Computed values

According to r²SCAN+rVV10, an unsupported 8-cation-layer HfO2 (101) slab cleaved from the monoclinic P21/c phase (with 3 H2O taken up on each face per 41 Å² cell) (remark: not checked against measurements) has a layer-resolved ECoN averaged over both slab faces, cation layer 1 from the surface of 6.3, a layer-resolved ECoN averaged over both slab faces, cation layer 2 from the surface of 6.7, a layer-resolved ECoN averaged over both slab faces, cation layer 3 from the surface of 6.7 and a layer-resolved ECoN averaged over both slab faces, cation layer 4 from the surface of 6.7.